Calculated properties

Q: What does DFT (r2SCAN) give for Ni7Ag2 (space group P-62m) (on the lattice of Ni7Cu2) (remark: doubtful)?
A: The bulk modulus B is 298 GPa.

Q: What does DFT (r2SCAN) give for RuGa₂ (space group P4/mmm, No. 123)?
A: The bulk modulus B is 128 GPa.

Task: estimate the DFT (r2SCAN) result for MgLuAg₂ (space group P4/mmm, No. 123).
Answer: bulk modulus B 72 GPa

Q: What does PET-OMat-S (machine-learned potential) give for CrSb₂O₆ (space group P4₂/mnm, No. 136)?
A: The bulk modulus B is 162 GPa.

Task: estimate the PET-OMat-S (machine-learned potential) result for Cr₂PdCu (space group P4/mmm, No. 123).
Answer: bulk modulus B 215 GPa

Task: estimate the EAM (force field) result for Ni₅Co₂Pt₄ (space group Cm, No. 8).
Answer: bulk modulus B 202 GPa

Task: estimate the DFT (PBEsol) result for Sc₅HfCu₄ (space group P4/mmm, No. 123).
Answer: bulk modulus B 93 GPa

Task: estimate the DFT (PBEsol) result for TaPt6Ga (space group P4/mmm).
Answer: bulk modulus B 263 GPa